Calculated properties

Formula & Symmetry & Case & Functional & Remark & Result \\
\hline
cyclo[CH2CH2CH2CHCH] adsorbed on Ni/Si-terminated NiSi(010) (axes b < a < c) & - & - & RPBE//rev-vdW-DF2 & the same calculation in rev-vdW-DF2 missed its lab check & E$_{ads}$ (negative if bound) -0.82 eV; reaction energy of formation from gaseous CH$_{4}$ and gaseous H$_{2}$ 4.55 eV \\
polar orthorhombic (Pca21) Hf0.5Zr0.5O2 with La on 3.12% of the cation sites, Ga on 3.12% of the cation sites and compensating vacancies on 1.56% of the O sites & - & stress-free, one quasi-random Hf15Zr15LaGaO63 cell, single domain, axis 1 the long one and 3 along the polarization as counted from fluorite & r²SCAN & not checked against measurements & C$_{44}$ 88 GPa; C$_{55}$ 82 GPa; C$_{66}$ 114 GPa \\
(0001)-oriented β-Si$_{3}$N$_{4}$ with 6.0 NH$_{2}$ and 6.0 NH surface species per nm² & - & band of the antisymmetric N-H stretch of hydrogen-bonded NH2 bonded to Si (one mode per cell) at the reacting site before the step N-MoF5* + N2H4 → N-MoF4(NHNH2)* + HF (earlier: MoF6 binds at N-H and loses F as HF; one surface proton had also moved), 1.5 nm² cell & r2SCAN+rVV10 & - & average interatomic distance in the bonds that stretch 1.013 Å; axial component of the bond's Cartesian interatomic force constant 41.2 eV/Å²; H···N H-bond distance 2.18 Å \\
gas-phase protolysis ScCp3 + HCOOH → Sc(HCOO)Cp2 + CpH & - & - & transition-state theory with Eckart tunneling on PW6B95-D3(BJ)//ωB97X-D3(BJ) & the same calculation in ωB97M-V missed its lab check on rates; overstated, as the saddle lies below the reactants & log₁₀ of the second-order rate constant (cm³ molecule⁻¹ s⁻¹) in the infinite-pressure limit at 100 °C -9.5; log₁₀ of the second-order rate constant (cm³ molecule⁻¹ s⁻¹) in the infinite-pressure limit at 200 °C -10.0; log₁₀ of the second-order rate constant (cm³ molecule⁻¹ s⁻¹) in the infinite-pressure limit at 300 °C -10.7; log₁₀ of the second-order rate constant (cm³ molecule⁻¹ s⁻¹) in the infinite-pressure limit at 400 °C -11.1 \\
O-deficient, Yb-doped monoclinic HfO$_{2}$ (P21/c), 12.5% of cation sites holding Yb and 3.12% of O sites empty for charge neutrality & - & stress-free, one quasi-random Hf28Yb4O62 cell & r2SCAN+rVV10 & not checked against measurements & E − E_Pca2_1 -22.5 meV per formula unit \\
amorphous InGaZnO4 of low density (5.53 g/cm³) & - & Zn atom (bonded to 4 O at 1.96 to 2.07 Å), defect-free, quenched sample 5 & HSE06 on r2SCAN geometries & such values missed their lab check; a learned potential made the glass & ⁶⁷Zn C_Q 41.4 MHz \\
amorphous InGaO_x (In/Ga = 1/2) & - & Ga atom (bonded to 4 O; to 5 O without the defect; 2.21 Å from the defect) at an O vacancy holding one H (charge +1; as H on metal; the missing O was bonded to 2 In and 2 Ga; nearest metals Ga at 1.8 Å, Ga at 2.2 Å, In at 2.3 Å, In at 2.7 Å and Ga at 3.5 Å) & LAK on r2SCAN geometries & such values missed their lab check; a learned potential made the glass; includes a lasting rearrangement of the glass; the sign means little, as η is near 1 & ⁷¹Ga C_Q 13.9 MHz \\
tetragonal (P42/nmc) Hf0.5Zr0.5O2 with Cr on 6.25% of the cation sites and compensating vacancies on 1.56% of the O sites & - & stress-free, one quasi-random Hf15Zr15Cr2O63 cell & PBEsol & not checked against measurements; the tetragonal cell is distorted, and is tetragonal only on average & average high-frequency dielectric constant ε$_{∞}$ 5.38 \\
tetragonal rutile stannic oxide & - & point defect Si$_{Sn}$, charge +1, spin 1/2, about C2v symmetry, nucleus: Sn with 6 O at 2.05 to 2.12 Å, 3.64 Å from the atom with the most spin, mean of 2 alike & DD-PBE0 on HSE06 geometries & - & net spin within the atom's Voronoi cell -0.001 electrons \\
4H-silicon carbide & P6$_{3}$mc, #186 & C$_{Si}$–V$_{Si}$ center, 4H polytype, charge -2, spin 1, on the hexagonal site of Si and the quasi-cubic site of Si, about C1 symmetry, nucleus: Si with 4 C at 1.82 to 1.91 Å, 3.78 Å from the atom with the most spin & HSE06 & - & net spin within the atom's Voronoi cell 0.006 electrons; site-projected net spin of s character (PAW sphere) -0.003 electrons; site-projected net spin of p character (PAW sphere) -0.006 electrons; N$_{d}$↑ − N$_{d}$↓ in the atom's PAW sphere 0.010 electrons \\
amorphous multicomponent oxide with In, Ga and Zn cations in a mole ratio of 3:1:2 & - & O atom (bonded to 2 In and 2 Zn; 2.91 Å from the defect) at an O vacancy holding one H (charge -1; as H on metal; the missing O was bonded to 3 In; nearest metals In at 1.5 Å, In at 2.2 Å, Ga at 2.5 Å, In at 2.7 Å and In at 3.5 Å) & r²SCAN & not checked against measurements; a learned potential made the glass; it may ionize in a larger cell; metals trap two of the electrons, and in HSE06 such forms are almost never as stable as charge +1; includes a lasting rearrangement of the glass; without the cell's charged background, about 0.2 eV higher per unit of positive charge; with the core hole its sign may differ & initial-state contribution to the O 1s binding energy shift from the average over O atoms in the defect-free film 0.06 eV; initial-state O 1s core-level binding energy shift relative to the same atom in the defect-free structure -0.01 eV \\
vacuum-separated HfO$_{2}$ (111) slab containing 5 cation planes and constructed from the non-centrosymmetric orthorhombic structure (space group Pca2_1) & - & polar axis c, with 1 H2O taken up on each face and 1 × (H⁺ taken off on the positive face and H⁺ added on the negative face) per 45 Å² cell & r2SCAN+rVV10 & not checked against measurements & layer-averaged bond length for cation layer 1 (layer 1 at the positive polar face) 2.135 Å; layer-averaged bond length for cation layer 2 (layer 1 at the positive polar face) 2.131 Å; layer-averaged bond length for cation layer 3 (layer 1 at the positive polar face) 2.131 Å; layer-averaged bond length for cation layer 4 (layer 1 at the positive polar face) 2.130 Å; layer-averaged bond length for cation layer 5 (layer 1 at the positive polar face) 2.119 Å \\